First-principles data

Crystal, Case, Method, Remark, Result
amorphous Al2O3 with 7.2 OH per nm², "reaction O-H* + InCp → O-In* + CpH (InCp = (cyclopentadienyl)indium) at a full inhibitor layer of (dimethylamino)trimethylsilane (bound by SiMe3(NMe2) + H* → SiC3H9* + C2H7N; 2.7 per nm²), less one molecule per cell,, 1.11 nm² cell, gas at 10 Pa", transition-state theory on ωB97M-V//r²SCAN+rVV10, not checked against measurements; one patch of a glass that a learned potential made; the slab has a lower form; with estimated vibrations, "log10 of the site-normalised net rate (s⁻¹) at 150 °C, parallel reactions not considered 0.2; log10 of the site-normalised net rate (s⁻¹) at 250 °C, parallel reactions not considered 0.2; log10 of the site-normalised net rate (s⁻¹) at 350 °C, parallel reactions not considered 0.3"
amorphous Si3N4 with 4.3 NH2 and 4.3 NH per nm², "reaction [C2H3O2]* + Ru(C6H6)(chd) → [C2H3O2]Ru(C6H6)* + chd (Ru(C6H6)(chd) = (benzene)(1,3-cyclohexadiene)ruthenium) at a full inhibitor layer of acetic acid (bound by AcOH + NH2* → C2H3O2* + NH3; 4.3 per nm²), less one molecule per cell,, 1.16 nm² cell, gas at 10 Pa", transition-state theory on optB88-vdW//r²SCAN+rVV10, "not checked against measurements; from a constrained structure, not a true saddle; its edge-sharing tetrahedra may be unusually reactive; one patch of a glass that a learned potential made; the slab has a lower form; the true top may be higher; with estimated vibrations", "log10 of the site-normalised net rate (s⁻¹) at 150 °C, parallel reactions not considered -21.9"
uncovered cubic TaN(100) in a distorted form, "tricarbonyl(cycloheptatriene)molybdenum adsorbed, surface cell area 1.54 nm²", r²SCAN+rVV10, a structure isn't fully relaxed; its electronic state is in doubt; the adsorbed molecule has a nearly broken bond; the ideal slab's distortion is peculiar to this cell, "change in surface dipole moment per simulation cell upon adsorption (positive when its positive end faces outward) -0.25 e Å; work function change ΔΦ on adsorption 0.33 eV; shift in the adsorption energy due to zero-point vibrations -0.05 eV; harmonic-limit adsorption entropy at 250 °C, 1 bar -250 J/(mol K)"
"Ta (110), bare", "tricarbonyl(trimethylenemethane)ruthenium adsorbed, surface cell area 1.23 nm²", r²SCAN+rVV10, the adsorbed molecule has a nearly broken bond, energy change on adsorption of the intact molecule (negative if bound) -8.27 eV